DFT results

Task: estimate the r2SCAN result for PbSi3C2Ge2 in Cmm2.
Answer: cell volume per atom 17 Å^3/atom